{"formula": "Lu2O3", "sg": "#191", "xc": "PBEsol", "ε(0)": 10, "experiment": "Lu2O3 (cubic, Ia-3): static permittivity = 12.5 (bulk value)"}
{"formula": "α-LiAlO2", "case": "-1.5% uniaxial strain along [0001], other dimensions held", "xc": "PBE", "ε(0)": 12}